Crystal	Theory	Log10 of the forward rate constant in s⁻¹ (200 °C)	Log10 of the forward rate constant in s⁻¹ (300 °C)	Log10 of the forward rate constant in s⁻¹ (400 °C)	Log10 of the backward rate constant in s⁻¹ (300 °C, per site at unit coverages)
dissociation step *CCHCO → *CHC + *CO on the (100) facet of Ir	harmonic transition-state theory on RPBE//rev-vdW-DF2	11.0	11.4	11.7	-1.4